First-principles data

Task: estimate the DFT (r2SCAN) result for Sr2Pd2Pt (C2/c).
Answer: Pt-site V_zz -16.7 ×10²¹ V/m² and asymmetry parameter of the electric field gradient at Pt 0.13

Q: What does DFT (r2SCAN) give for tetragonal La4Zn (#139)?
A: The Zn-site V_zz is -1.39 ×10²¹ V/m², the Zn quadrupolar coupling magnitude is 4.10 MHz and the position of the highest-frequency peak in the zinc NQR spectrum is 1.23 MHz.

Q: What does DFT (r2SCAN) give for orthorhombic AgAu2Ba6 (#58)?
A: The Au-site V_zz is -2.10 ×10²¹ V/m², the asymmetry parameter of the electric field gradient at Au is 0.56, the Au quadrupolar coupling magnitude is 27.8 MHz and the position of the highest-frequency peak in the gold NQR spectrum is 14.6 MHz.

Q: What does DFT (r2SCAN) give for La6Pt5Au (C2/m)?
A: The Au-site V_zz is 1.14 ×10²¹ V/m², the asymmetry parameter of the electric field gradient at Au is 0.82, the Au quadrupolar coupling magnitude is 15.1 MHz and the position of the highest-frequency peak in the gold NQR spectrum is 8.36 MHz.